Compound & Theory & Theoretical band gap E_g of HfS2 [eV] & Theoretical band gap E_g of GaTe [eV] \\
\hline
monolayer GaTe stacked on monolayer HfS2 & HSE06 with r2SCAN's spin-orbit shift & 2.01 & 2.11 \\